Computed values

r2SCAN on r2SCAN+rVV10 geometries gives one Kr atom in Nb2O5 (amorphous) (most favorable site in one cell, center to nearest glass atom 2.71 Å before insertion, shortest contact after insertion 2.90 Å for Kr–O) (remark: not checked against measurements; a learned potential made the glass) an incorporation energy relative to the isolated gas species (negative if bound) of 0.67 eV.